Relaxed structures from a DFT study of the etch step *GaCl2 + HCl(g) → *GaCl2-Cl + H (on 1 As), where Cl is shared with Ga (HCl splitting its H-Cl bond; once the site has reacted with 2 HCl) on bare GaAs(110)

They can include metastable forms, forms that only their symmetry keeps from distorting, and reference structures, such as a clean host or a free molecule. Many lattices were held, and may come from another functional. Learned potentials proposed many of the starting structures, and made any amorphous part.

A slab (30 As, 3 Cl, 30 Ga and 3 H atoms), relaxed in r2SCAN+rVV10 with the first 24 atoms held:
66
Lattice="11.9803 0 0 0 11.2952 0 0 0 25" pbc="T T F"
As 1.997 1.584 6
As 5.99 1.583 6.001
As 9.984 1.584 6
As 1.997 7.231 6
As 5.99 7.231 6
As 9.984 7.231 6
Ga 0 0.397 6.671
Ga 3.993 0.396 6.671
Ga 7.987 0.396 6.671
Ga 0 6.044 6.671
Ga 3.993 6.044 6.671
Ga 7.987 6.044 6.671
Ga 1.996 2.787 8.159
Ga 5.99 2.787 8.159
Ga 9.984 2.787 8.159
As 0 4.211 8.239
As 3.993 4.21 8.239
As 7.987 4.21 8.239
Ga 1.997 8.434 8.158
Ga 5.99 8.434 8.159
Ga 9.984 8.434 8.158
As 0 9.858 8.238
As 3.993 9.858 8.238
As 7.987 9.858 8.238
As 2.026 1.379 10.188
As 5.962 1.386 10.196
As 9.983 1.418 10.236
Ga 0.005 5.664 10.238
Ga 3.988 5.697 10.198
Ga 7.978 5.665 10.225
As 9.979 7.08 10.22
Ga 0.003 11.289 10.239
Ga 7.98 11.292 10.24
As 1.995 7.117 10.254
As 5.987 7.114 10.258
Ga 3.998 11.161 10.35
Ga 2.005 2.864 12.11
Ga 5.979 2.876 12.118
As 8.003 4.235 12.228
As 11.976 4.245 12.247
As 3.989 4.263 12.176
As 0.037 9.765 12.189
As 7.93 9.788 12.209
Ga 9.995 2.802 12.27
Ga 9.969 8.4 12.303
Ga 2.184 8.472 12.35
Ga 5.806 8.457 12.369
As 3.997 10.09 12.522
Ga 8.144 0.236 13.804
Ga 11.794 0.2 13.785
Ga 7.956 6.075 13.816
Ga 0.034 6.037 13.913
Ga 3.981 5.858 14.013
As 1.859 1.511 14.187
As 6.116 1.59 14.241
As 9.985 1.599 14.504
As 2.038 7.243 14.477
As 5.956 7.198 14.506
As 9.973 7.24 14.47
H 1.181 2.57 15.028
H 6.761 2.674 15.084
Ga 3.965 1.649 15.412
Cl 3.848 3.976 15.872
H 1.552 4.533 16.374
Cl 0.258 4.628 16.433
Cl 3.963 0.693 17.331

A slab (30 As, 3 Cl, 30 Ga and 3 H atoms), relaxed in r2SCAN+rVV10 with the first 24 atoms held:
66
Lattice="11.9803 0 0 0 11.2952 0 0 0 25" pbc="T T F"
As 1.997 1.584 6
As 5.99 1.583 6.001
As 9.984 1.584 6
As 1.997 7.231 6
As 5.99 7.231 6
As 9.984 7.231 6
Ga 0 0.397 6.671
Ga 3.993 0.396 6.671
Ga 7.987 0.396 6.671
Ga 0 6.044 6.671
Ga 3.993 6.044 6.671
Ga 7.987 6.044 6.671
Ga 1.996 2.787 8.159
Ga 5.99 2.787 8.159
Ga 9.984 2.787 8.159
As 0 4.211 8.239
As 3.993 4.21 8.239
As 7.987 4.21 8.239
Ga 1.997 8.434 8.158
Ga 5.99 8.434 8.159
Ga 9.984 8.434 8.158
As 0 9.858 8.238
As 3.993 9.858 8.238
As 7.987 9.858 8.238
Ga 0.002 0.002 10.236
As 2.021 1.391 10.203
As 5.972 1.386 10.191
As 9.977 1.419 10.237
Ga 4.003 5.693 10.197
Ga 7.986 5.659 10.233
Ga 11.973 5.654 10.244
As 1.995 7.096 10.232
As 9.983 7.079 10.213
Ga 7.982 11.285 10.239
As 5.994 7.109 10.257
Ga 3.998 11.178 10.348
Ga 1.971 2.872 12.14
Ga 6.001 2.867 12.116
As 3.995 4.233 12.153
As 8.01 4.251 12.249
As 11.952 4.268 12.249
Ga 2.174 8.531 12.244
As 0.026 9.788 12.2
As 7.938 9.768 12.191
Ga 9.999 2.797 12.277
Ga 9.976 8.379 12.3
Ga 5.808 8.446 12.363
As 4.006 10.089 12.524
Ga 8.181 0.209 13.786
Ga 11.824 0.239 13.801
Ga 7.964 6.095 13.855
Ga 4.134 5.69 14.075
As 1.999 6.924 14.124
As 1.866 1.572 14.241
As 6.153 1.56 14.219
Ga 11.794 5.737 14.225
As 9.985 1.6 14.515
As 5.953 7.212 14.525
As 9.95 7.296 14.479
H 1.212 2.646 15.091
H 6.807 2.633 15.067
H 2.092 7.807 15.347
Ga 4.012 1.658 15.393
Cl 4.037 3.999 15.85
Cl 11.857 4.495 16.049
Cl 4.03 0.722 17.319

A slab (30 As, 3 Cl, 30 Ga and 3 H atoms), relaxed in r2SCAN+rVV10 with the first 24 atoms held:
66
Lattice="11.9803 0 0 0 11.2952 0 0 0 25" pbc="T T F"
As 1.997 1.584 6
As 5.99 1.583 6.001
As 9.984 1.584 6
As 1.997 7.231 6
As 5.99 7.231 6
As 9.984 7.231 6
Ga 0 0.397 6.671
Ga 3.993 0.396 6.671
Ga 7.987 0.396 6.671
Ga 0 6.044 6.671
Ga 3.993 6.044 6.671
Ga 7.987 6.044 6.671
Ga 1.996 2.787 8.159
Ga 5.99 2.787 8.159
Ga 9.984 2.787 8.159
As 0 4.211 8.239
As 3.993 4.21 8.239
As 7.987 4.21 8.239
Ga 1.997 8.434 8.158
Ga 5.99 8.434 8.159
Ga 9.984 8.434 8.158
As 0 9.858 8.238
As 3.993 9.858 8.238
As 7.987 9.858 8.238
Ga 11.969 0.02 10.229
As 2.035 1.382 10.201
As 5.987 1.4 10.205
As 9.967 1.426 10.234
Ga 7.964 5.639 10.248
Ga 4.02 5.675 10.212
Ga 11.955 5.678 10.224
As 1.998 7.084 10.217
As 9.955 7.083 10.228
As 5.993 7.111 10.253
Ga 4.032 11.189 10.334
Ga 7.981 11.268 10.251
Ga 2.04 2.89 12.115
As 4.062 4.221 12.182
As 11.967 4.231 12.191
Ga 2.178 8.6 12.155
As 0.004 9.799 12.186
As 7.948 9.826 12.246
Ga 5.999 2.71 12.275
Ga 9.975 2.78 12.295
As 7.971 4.202 12.255
Ga 9.952 8.391 12.317
Ga 5.845 8.496 12.322
As 4.016 10.107 12.503
Ga 11.642 0.184 13.835
Ga 7.896 0.377 13.791
Ga 7.975 6.045 13.829
Ga 4.164 5.8 14.006
Ga 11.88 5.813 14.035
As 2.034 7.017 14.035
As 1.725 1.61 14.25
H 0.476 2.499 14.271
As 5.816 1.415 14.366
As 9.852 1.577 14.509
As 9.976 7.231 14.503
As 6.008 7.258 14.493
H 6.584 2.52 15.099
H 2.053 7.856 15.291
Cl 3.903 4.372 16.018
Cl 0.306 4.594 16.149
Ga 2.041 3.074 16.168
Cl 2.04 2.246 18.134

A slab (30 As, 3 Cl, 30 Ga and 3 H atoms), relaxed in r2SCAN+rVV10 with the first 24 atoms held:
66
Lattice="11.9803 0 0 0 11.2952 0 0 0 25" pbc="T T F"
As 1.997 1.584 6
As 5.99 1.583 6.001
As 9.984 1.584 6
As 1.997 7.231 6
As 5.99 7.231 6
As 9.984 7.231 6
Ga 0 0.397 6.671
Ga 3.993 0.396 6.671
Ga 7.987 0.396 6.671
Ga 0 6.044 6.671
Ga 3.993 6.044 6.671
Ga 7.987 6.044 6.671
Ga 1.996 2.787 8.159
Ga 5.99 2.787 8.159
Ga 9.984 2.787 8.159
As 0 4.211 8.239
As 3.993 4.21 8.239
As 7.987 4.21 8.239
Ga 1.997 8.434 8.158
Ga 5.99 8.434 8.159
Ga 9.984 8.434 8.158
As 0 9.858 8.238
As 3.993 9.858 8.238
As 7.987 9.858 8.238
As 2.021 1.387 10.197
As 5.959 1.378 10.188
As 9.981 1.418 10.237
Ga 0.005 5.664 10.227
Ga 3.989 5.694 10.198
Ga 7.977 5.661 10.237
As 9.984 7.077 10.218
Ga 0.004 11.29 10.243
Ga 7.983 11.288 10.239
As 1.995 7.115 10.258
As 5.985 7.113 10.252
Ga 3.984 11.164 10.347
Ga 2.01 2.874 12.123
Ga 5.986 2.86 12.114
As 7.991 4.243 12.246
As 11.963 4.232 12.229
As 4 4.258 12.177
As 0.045 9.786 12.209
As 7.945 9.759 12.185
Ga 9.971 2.797 12.274
Ga 9.988 8.391 12.303
Ga 5.794 8.473 12.345
Ga 2.171 8.467 12.362
As 3.983 10.093 12.519
Ga 8.176 0.188 13.787
Ga 11.827 0.236 13.805
Ga 0.015 6.073 13.814
Ga 7.938 6.028 13.915
Ga 3.993 5.882 13.984
As 6.134 1.498 14.185
As 1.876 1.582 14.242
As 9.981 1.592 14.506
As 2.017 7.203 14.499
As 5.939 7.248 14.475
As 9.98 7.236 14.471
H 6.814 2.552 15.031
H 1.233 2.664 15.09
Ga 4.031 1.622 15.413
Cl 4.149 3.934 15.88
H 6.422 4.504 16.347
Cl 7.715 4.626 16.414
Cl 4.025 0.617 17.307

A slab (30 As, 3 Cl, 30 Ga and 3 H atoms), relaxed in r2SCAN+rVV10 with the first 24 atoms held:
66
Lattice="11.9803 0 0 0 11.2952 0 0 0 25" pbc="T T F"
As 1.997 1.584 6
As 5.99 1.583 6.001
As 9.984 1.584 6
As 1.997 7.231 6
As 5.99 7.231 6
As 9.984 7.231 6
Ga 0 0.397 6.671
Ga 3.993 0.396 6.671
Ga 7.987 0.396 6.671
Ga 0 6.044 6.671
Ga 3.993 6.044 6.671
Ga 7.987 6.044 6.671
Ga 1.996 2.787 8.159
Ga 5.99 2.787 8.159
Ga 9.984 2.787 8.159
As 0 4.211 8.239
As 3.993 4.21 8.239
As 7.987 4.21 8.239
Ga 1.997 8.434 8.158
Ga 5.99 8.434 8.159
Ga 9.984 8.434 8.158
As 0 9.858 8.238
As 3.993 9.858 8.238
As 7.987 9.858 8.238
As 2.022 1.387 10.197
As 5.958 1.378 10.188
As 9.982 1.416 10.235
Ga 0.004 5.667 10.226
Ga 3.99 5.696 10.199
Ga 7.978 5.665 10.235
As 9.984 7.083 10.222
Ga 0.005 11.289 10.243
Ga 7.982 11.288 10.239
As 1.995 7.116 10.258
As 5.986 7.115 10.253
Ga 3.984 11.162 10.349
Ga 2.01 2.877 12.12
Ga 5.984 2.864 12.109
As 7.991 4.244 12.24
As 11.962 4.233 12.226
As 3.999 4.264 12.178
As 0.049 9.788 12.211
As 7.939 9.767 12.19
Ga 9.97 2.798 12.269
Ga 9.985 8.404 12.304
Ga 5.792 8.47 12.348
Ga 2.173 8.462 12.367
As 3.982 10.092 12.521
Ga 8.17 0.199 13.79
Ga 11.826 0.239 13.805
Ga 0.012 6.074 13.812
Ga 7.94 6.03 13.906
Ga 3.991 5.87 14.006
As 6.128 1.515 14.186
As 1.871 1.594 14.245
As 9.981 1.598 14.504
As 2.014 7.2 14.503
As 5.941 7.244 14.476
As 9.978 7.239 14.468
H 6.809 2.574 15.024
H 1.221 2.678 15.085
Ga 4.024 1.663 15.415
Cl 4.14 3.977 15.88
H 6.449 4.543 16.377
Cl 7.744 4.63 16.42
Cl 4.032 0.682 17.322
